Computed values

We ran SevenNet-0 (machine-learned potential) on Ge1 S4 Sc2 in Fd3̄m, #227 and found that its min. optical phonon freq. at Γ (imag. as negative) is 27.39 1/cm.

We ran SevenNet-0 (machine-learned potential) on CaAu3Ni2 in P6/mmm and found that its min. optical phonon freq. at Γ (imag. as negative) is 14.21 1/cm.

We ran DFT (LDA) on MgAg2Sn in P4/mmm and found that its min. optical phonon freq. at Γ (imag. as negative) is 84.45 1/cm.

We ran DFT-PBEsol on Cr5 Cu1 in P4/mmm, #123 and found that its min. optical phonon freq. at Γ (imag. as negative) is 95.37 1/cm.

We ran DFT-PBEsol on Co2 Lu4 Ni1 Zn1 in R3̄m, #166 and found that its min. optical phonon freq. at Γ (imag. as negative) is 75.96 1/cm.

When Au2AgCu2In in P3m1 is calculated with SevenNet-0 (machine-learned potential), the min. optical phonon freq. at Γ (imag. as negative) is 30.63 1/cm.

We ran HSE06+D3(BJ) on C₅H₄N₂O₂ in P2₁/m, #11 (at p = 2 GPa) and found that its min. optical phonon freq. at Γ (imag. as negative) is 51.01 1/cm.

When Hg5 Mg2 S1 Te6 in Cm, #8 is calculated with PET-MAD-S 1.6 (machine-learned potential), the min. optical phonon freq. at Γ (imag. as negative) is 17.26 1/cm.

We ran DFT-r2SCAN on Ag1 Li2 Rb1 Te2 in P4mm, #99 and found that its min. optical phonon freq. at Γ (imag. as negative) is 19.43 1/cm.

When Mg5 Sn3 in P4/mmm, #123 is calculated with PET-OMat-S (machine-learned potential), the min. optical phonon freq. at Γ (imag. as negative) is 24.95 1/cm.

We ran DFT-HSE06 on Ag1 Cu2 Ga1 in P4/mmm, #123 and found that its min. optical phonon freq. at Γ (imag. as negative) is 68.24 1/cm.

When InMn4NiSe8 in F-43m is calculated with DFT-PBEsol, the min. optical phonon freq. at Γ (imag. as negative) is 65.99 1/cm.

When YRuIr in Imma is calculated with PET-MAD-S 1.6 (machine-learned potential), the min. optical phonon freq. at Γ (imag. as negative) is 59.62 1/cm.

We ran DFT-r2SCAN on Pd3Zn8 in C2/m and found that its min. optical phonon freq. at Γ (imag. as negative) is 65.88 1/cm.

We ran PET-OMAD-S (machine-learned potential) on Cd6 Mg2 Se5 Te3 in P3m1, #156 and found that its min. optical phonon freq. at Γ (imag. as negative) is 15.89 1/cm.

We ran DFT-PBEsol on Hf1 Ni1 Si3 in Cmmm, #65 and found that its min. optical phonon freq. at Γ (imag. as negative) is 62.01 1/cm.

We ran PET-OMat-S (machine-learned potential) on Co2 Fe1 In2 Ir2 Mn1 in P4̄m2, #115 and found that its min. optical phonon freq. at Γ (imag. as negative) is 55.40 1/cm.

When Co1 Fe1 Ni2 in I4̄m2, #119 is calculated with MEAM (force field), the min. optical phonon freq. at Γ (imag. as negative) is 213.5 1/cm.

When Pb1 S1 Se1 Zn1 in R3̄m, #166 is calculated with PET-MAD-S 1.6 (machine-learned potential), the min. optical phonon freq. at Γ (imag. as negative) is -70.10 1/cm.

We ran PET-OMat-S (machine-learned potential) on Al1 Fe2 Mn1 in P4/mmm, #123 and found that its min. optical phonon freq. at Γ (imag. as negative) is 226.8 1/cm.

We ran PET-OMAD-S (machine-learned potential) on Ag5 Al4 in Immm, #71 and found that its min. optical phonon freq. at Γ (imag. as negative) is 27.74 1/cm.

We ran PET-OMat-S (machine-learned potential) on Co2Pd2Pt3 in Imm2 and found that its min. optical phonon freq. at Γ (imag. as negative) is 47.52 1/cm.

We ran SevenNet-l3i5 (machine-learned potential) on Ga2 In2 Se1 Te3 in R3m, #160 and found that its min. optical phonon freq. at Γ (imag. as negative) is 40.40 1/cm.

When C₁₄N₂H₆SeS in P1, #1 (at p = 6 GPa) is calculated with rVV10 (remark: doubtful: the cell isn't fully relaxed), the min. optical phonon freq. at Γ (imag. as negative) is 64.30 1/cm.